Sb at the Σ5 (310)[001] symmetric tilt grain boundary in bcc Mo, one solute atom per 0.78 nm² / r2SCAN (remark: not checked against measurements) / free-surface segregation energy from a substitutional site in bulk Mo (negative if bound) (solute left where the cleavage finds it) -3.39 eV